Simulation summary

MgVO3 (#63), Sb_Mg, 25% Sb substitution by PBEsol+DMFT => largest screened d-shell local moment in the paramagnetic phase 1.892 μB, largest equal-time local magnetic moment of any d shell 2.142 μB
VMoC (Pca21) by PBEsol+DMFT => largest screened d-shell local moment in the paramagnetic phase 0.111 μB, largest equal-time local magnetic moment of any d shell 1.775 μB